We ran r2SCAN+rVV10 on yttrium disilicide (10-10) (P6/mmm) on top of gallium phosphide (110) (F-43m) and found that its shortest film–substrate distance is 2.31 Å and its potential step due to the interface dipole is -0.16 eV.
When palladium(001) in contact with indium oxide (110) (bixbyite type) is calculated with r2SCAN+rVV10 with HSE06 band edges, the ΦBn is 0.27 eV.
We ran r2SCAN+rVV10 on NdRhO₃(001) (Pnma) on top of zinc tin phosphide (110) (I-42d) and found that its interface separation energy is 1.96 J/m2, its shortest film–substrate distance is 2.04 Å and its potential step due to the interface dipole is -0.79 eV.
When germanium(001) covered by ZrNi is calculated with r2SCAN with HSE06 band edges (remark: this method failed its lab check), the ΦBn is 0.36 eV and the ΦBp is 0.29 eV.
When zinc sulfide (110) covered by tin is calculated with r²SCAN, the specific interfacial energy is 0.50 J/m2.
When an Ir₄Si₅(001) (P2₁/m)/barium trisulfide (100) (P-42₁m) Schottky contact is calculated with r2SCAN+rVV10 with HSE06 band edges (remark: this method failed a lab check: a barrier's change between two metals on one substrate), the ΦBn is 0.80 eV and the ΦBp is 1.66 eV.
We ran r2SCAN with hybrid band edges on amorphous Be0.6Ta0.4O1.6 on GaN (remark: a learned potential made the glass) and found that its VBO (barrier for holes from the semiconductor into the insulator) is 1.259 eV.
When Ca on GaAs(001) is calculated with r²SCAN, the specific interfacial energy is -3.76 J/m2.
When indium(101) in contact with rock salt-type scandium nitride (001) is calculated with r2SCAN+rVV10 (remark: this method failed its lab check), the work of interfacial separation per unit area is 1.05 J/m2, the adhesion energy Wad (capped at twice the metal's surface energy) is 1.03 J/m2 and the equilibrium wetting angle θeq is 0 deg.
When O-terminated diamond(111) covered by MgCu₂ is calculated with r²SCAN, the specific interfacial energy is -3.64 J/m2.
When indium(101) in contact with scheelite-type barium tungstate (001) is calculated with r2SCAN+rVV10 with HSE06 band edges, the ΦBn is 1.86 eV.
When F-terminated diamond(111) covered by gold is calculated with r2SCAN with HSE06 band edges (remark: this method failed its lab check), the ΦBn is 1.50 eV and the ΦBp is 3.79 eV.